hydrogen-containing 52.2° asymmetric Σ75 boundary with GB planes (3 -4 0) and (2 -11 10) in bcc molybdenum, lowest-energy structure located, 2.69 solutes per nm² by RPBE (remark: not checked against measurements) => mean segregation energy per solute atom from the most favorable site in bulk Mo, negative if bound -0.83 eV